DFT results

r²SCAN+D3(BJ) run on C2F6Hg2O6S2 (space group P-1), pressure: 6 GPa finished: calculated smallest direct gap = 3.896 eV
MACE-MPA-0 (machine-learned potential) run on Cu5Co6Ga (space group Cmmm) finished: lowest optical phonon at the zone centre (negative if imaginary) = 115.3 cm⁻¹
HISS run on CuAg (space group Pmma), on the lattice of AgAu finished: calculated band gap = 0.00 eV
MACE-MPA-0 (machine-learned potential) run on TiNi4Ga3 (space group I4/mmm) finished: formation energy = -0.44 eV/atom
MACE-MPA-0 (machine-learned potential) run on Ca2ScMoO6 (space group C2/m) (remark: without LO-TO splitting) finished: highest zone-center phonon frequency = 729 cm-1
LDA run on PtBi2SnO6 (space group R3) finished: volume = 13.9 Å³/atom
r²SCAN run on NaLi2CrF6 (space group R-3) (remark: doubtful) finished: mean electron effective mass = 8.39 m_e
GGA-PBEsol run on MnCu3Fe6Al6 (space group C2), +1% equibiaxial strain in (010) finished: volume = 11.7 Å³/atom
r²SCAN run on MgTl2SiTeSe3 (space group Cm) finished: mean electron effective mass = 0.34 m_e
r²SCAN run on CoNiP (space group P4/nmm) finished: volume = 10.7 Å³/atom
PBE+U run on Li2MnAs2O7 (space group C2/c) finished: formation energy = -2.02 eV/atom
SevenNet-l3i5 (machine-learned potential) run on BaSr2MgTe4 (space group Imma) finished: formation energy = -1.47 eV/atom
B1WC run on LiCuSO4 (space group I-4) finished: calculated band gap = 3.56 eV
SevenNet-l3i5 (machine-learned potential) run on Mn4FePt3 (space group Pmmm) (remark: doubtful: it relaxed to a cell whose proportions differ from the given one's by over 8%) finished: formation energy = -0.27 eV/atom
SevenNet-0 (machine-learned potential) run on Pb3Cd2Se5 (space group R-3m), +2% uniaxial deformation along [11-20], cell otherwise fixed finished: energy relative to the unstrained cell = 2.279 meV/atom, uniaxial stress, positive in tension = 1.295 GPa
r²SCAN+SOC run on Y3CoAg2 (space group P4/mmm) finished: net magnetic moment = 0.11 μB/atom
PET-OMat-S (machine-learned potential) run on Mn4Co2PdNi (space group Amm2) (remark: without LO-TO splitting) finished: highest zone-center phonon frequency = 289 cm-1
HSEsol run on body-centered cubic Al, pressure: 2.5 GPa finished: calculated band gap = 0.00 eV; vs observed: Al (phase not stated) at ambient pressure: band gap 0 eV (a metal, no gap)
r²SCAN run on Cu2ZrTe3 (space group Imm2) finished: density = 5.784 g/cm³, mean distance to the nearest neighbour = 2.617 Å, lattice constant a = 4.354 Å, lattice constant b = 12.83 Å, lattice constant c = 6.178 Å, mean distance from the Zr site to its 4 nearest neighbours = 2.778 Å
r²SCAN+D3(BJ) run on C2H7N3O2 (space group P-1), pressure: 4 GPa finished: mean electron effective mass = 2.82 m_e
vdW-DF2 run on IrIn2 (space group Fm-3m) finished: volume = 24.1 Å³/atom
MACE-MPA-0 (machine-learned potential) run on monoclinic TbHO2 finished: volume = 11.5 Å³/atom
HSE run on MoRh6Ga (space group P4/mmm) finished: density of states within about 0.2 eV of the Fermi level = 0.403 states/eV per atom, shear modulus (Hill average) = 149.8 GPa, Young's modulus (Hill average) = 380.7 GPa, elastic constant C11 = 497.7 GPa, elastic constant C12 = 121.0 GPa, elastic constant C13 = 202.7 GPa
GGA-PBEsol run on Cd2CrAl3O8 (space group R-3m), using the Zn2CrAl3O8 cell parameters (remark: doubtful) finished: hole mass (harmonic mean over directions) = 6.239 m_e